First-principles data

transition-state theory on r²SCAN+rVV10 predicts that the ligand transfer F* + Si(CH3)4 → CH3* + SiF(CH3)3, which hands CH3 to a top Hf atom (originally bonded to 5 F and 1 O) on amorphous HfO₂ surface with an F coverage of 6.7 nm⁻² (1.19 nm² cell) (remark: this method missed its lab check on barriers; one patch of a glass that a learned potential made; the surface is metastable, as it has a lower form) has a log10 of the rate constant (s⁻¹) from the adsorbed state at 150 °C of -11.3, a log10 of the rate constant (s⁻¹) from the adsorbed state at 250 °C of -6.9 and a log10 of the rate constant (s⁻¹) from the adsorbed state at 350 °C of -3.9. PBEsol on HSE06 geometries predicts that the Ga-vacancy pair (Ga_Zn–V_Zn) in IGZO (P2/m) (Ga and Zn ordered in rows, charge 0, spin 1/2, about Cs symmetry, nucleus: Ga with 5 O at 1.88 to 2.05 Å, part of the defect, 4.85 Å from the atom with the most spin) (remark: this charge is never the stable one) has a ⁶⁹Ga quadrupole coupling constant of -8.80 MHz and a N↑ − N↓ in the atom's Voronoi cell of 0.000 electrons. PBE0-D3(BJ)//ωB97X-D3(BJ) gives the gas-phase dissociative ionization e⁻ + PH2(vinyl) → PH(vinyl) + H⁺ + 2 e⁻ (remark: not checked against measurements) a thermochemical reaction threshold ΔE(0 K) of 16.71 eV. HSE06-D3(BJ)//r²SCAN+rVV10 predicts that the etch step (*O)3Si(OH) + HF(g) + MeOH(g) → (*O)3SiF + CH3OH(g) + H2O(g) (HF replacing OH, with MeOH as the proton's relay) on a-SiO₂ with 4.1 OH/nm² (at a site where one Si atom starts bonded to O at 1.59, O at 1.61, O at 1.64, O at 1.65 Å, 1.45 nm² cell) (remark: not checked against measurements; one patch of a glass that a learned potential made; one site of one small amorphous model; the surface is metastable, as it has a lower form) has a ΔEco-ads of the two molecules prior to reaction (negative means binding) of -1.42 eV, a net reaction energy including product desorption, relative to the separated reactants of -0.04 eV, a reaction energy from the separated reactants to the separated products, at the best site found of -0.24 eV and a reaction energy to the adsorbed products, referenced to the separated reactants, excluding desorption of -0.87 eV.